Computed values

| Formula | System | Method | Remark | Result |
|---|---|---|---|---|
| bare Ru(0001) | trihydrido(trimethylamine)aluminium adsorbed on a full inhibitor layer of (dimethylamino)trimethylsilane (bound by SiMe3(NMe2) → SiC5H14N* + ½ H2; 1.9 per nm²), less one molecule per cell,, 1.57 nm² cell | transition-state theory on r2SCAN+rVV10 | not checked against measurements; with estimated vibrations | Arrhenius activation energy of molecular desorption at 250 °C 3.94 eV; log10 of the attempt frequency for molecular desorption in s⁻¹ at 250 °C 16.9; lg(k_des/s⁻¹), molecular desorption, T = 150 °C -30.0; lg(k_des/s⁻¹), molecular desorption, T = 250 °C -21.0; lg(k_des/s⁻¹), molecular desorption, T = 350 °C -14.9 |
| W(110)-(2×1)-O (0.5 ML, threefold hollow sites) | RuO4 adsorbed, 1.13 nm² periodic slab model | r2SCAN+rVV10 | a bond of the adsorbed molecule is much longer than in the gas; includes a rearrangement of the surface | minimum interatomic distance between O of the adsorbed molecule and W of the substrate surface 2.06 Å; minimum interatomic distance between Ru of the adsorbed molecule and W of the substrate surface 2.80 Å; maximum Ru-O bond elongation upon adsorption 25 %; q_Bader of the adsorbed molecule -2.48 e |
| non-crystalline HfO2 with 6.7 surface OH groups per square nanometer | HfCl4 adsorbed on a full inhibitor layer of acetylacetone (enol) (bound by Hacac + OH* → C5H7O2* + H2O; 3.3 per nm²), less one molecule per cell,, 1.19 nm² periodic slab model | rev-vdW-DF2//r2SCAN+rVV10 | not checked against measurements; one patch of a glass that a learned potential made | adsorption energy for molecular (undissociated) adsorption, negative if favourable -0.97 eV |
| non-crystalline SiO2 with 4.1 surface OH groups per square nanometer | reaction O-H* + MoCl5 → O-MoCl4* + HCl at a full inhibitor layer of benzoic acid (bound by PhCOOH + OH* → C7H5O2* + H2O; 3.4 per nm²), 1.45 nm² slab cell, gas phase at 10 Pa | transition-state theory on rev-vdW-DF2//r2SCAN+rVV10 | not checked against measurements; a higher saddle may lie on the way; one patch of a glass that a learned potential made; the slab has a lower form; with estimated vibrations | log10(net TOF / s⁻¹) at 250 °C, without competing reactions -24.4; log10(net TOF / s⁻¹) at 400 °C, without competing reactions -19.1; log10(net TOF / s⁻¹) at 550 °C, without competing reactions -15.7 |
| pristine Cu(110) | reaction [C4H9S]* + HfCl4 → Cl* + [C4H9S]HfCl3 at a full inhibitor layer of butanethiol (bound by BuSH → C4H9S* + ½ H2; 5.6 per nm²), 1.08 nm² periodic slab model | optB88-vdW//r2SCAN+rVV10 | not checked against measurements; from a constrained structure, not a true saddle; the top may be a constrained point on the way into the layer | apparent activation energy relative to the separated reactants 1.44 eV |
| bare TiN(100) surface | Mo(CO)6 adsorbed on a full inhibitor layer of butanethiol (bound by BuSH → C4H9S* + ½ H2; 5.6 per nm²), 1.78 nm² slab cell, gas phase at 10 Pa | transition-state theory on r2SCAN+rVV10 | not checked against measurements; its electronic state is in doubt; the reference layer relaxed to a lower form; with estimated vibrations | log10 of the equilibrium site occupancy (fraction of sites) by the intact molecule at 250 °C, neglecting reactions -10.3 |
| hydroxylated monoclinic ZrO2(-111), with 4.5 bridging OH per nm², carrying the product of O-H* + Ru(EtCp)(dmpd) → O-Ru(EtCp)* + Hdmpd | reaction Ru(EtCp)* + H2 → RuH* + EtCpH, 1.33 nm² periodic slab model | HSE06-D3(BJ)//r2SCAN+rVV10 | not checked against measurements; a barrierless path may exist; from a constrained structure, not a true saddle; includes a rearrangement of the surface | activation energy from the adsorbed state 0.21 eV |
| bare Mo(110) | reaction MoO2Cl2 → MoO2Cl* + Cl* at a full inhibitor layer of benzoic acid (bound by PhCOOH → C7H5O2* + ½ H2; 2.0 per nm²), less one molecule per cell,, 1.54 nm² cell | r2SCAN+rVV10 | not checked against measurements | ΔE, separated reactants → adsorbed products -5.65 eV |